Computed values

Q: What does r²SCAN give for CsTaAs2O8 (C2/m)?
A: The E_form is -2.0 eV atom⁻¹.

Q: What does LDA give for Ta2SnO6 (C2/m) (remark: doubtful: it includes the strain energy of another functional's geometry)?
A: The E_form is -2.8 eV atom⁻¹.

Q: What does HSE06+D3(BJ) give for TiHfZrTaSe8 (P2/m)?
A: The E_form is -1.3 eV atom⁻¹.

Task: estimate the GGA-PBEsol result for MgHfZrZn (P4mm).
Answer: E_form -0.1 eV atom⁻¹

Q: What does MS1 give for NaLiBe2P2 (P-3m1)?
A: The E_form is -0.6 eV atom⁻¹.

Task: estimate the HSE06 result for Mg4ZrTi3O12 (P-1).
Answer: E_form -3.0 eV atom⁻¹

Task: estimate the r²SCAN result for Ba2Au4ZnGe3 (P-4m2).
Answer: E_form -0.5 eV atom⁻¹

Q: What does MS-PBEl give for TaNbMnRu3 (I4/mmm) (remark: doubtful: it includes the strain energy of another functional's geometry)?
A: The E_form is -0.3 eV atom⁻¹.

Q: What does OFR2 give for Ti3Ta2NbGe4 (Amm2) (remark: doubtful: it includes the strain energy of another functional's geometry)?
A: The E_form is -0.6 eV atom⁻¹.

Task: estimate the GGA-PBEsol result for Y3CuO6 (P-1).
Answer: E_form -2.9 eV atom⁻¹

Task: estimate the AM05 result for YPdAu4 (R3m) (remark: doubtful: it includes the strain energy of another functional's geometry).
Answer: E_form -0.5 eV atom⁻¹

Q: What does rSCAN give for ordered Sb2S0.5Te2.5 (C2/m) (remark: doubtful: it includes the strain energy of another functional's geometry)?
A: The E_form is -0.1 eV atom⁻¹.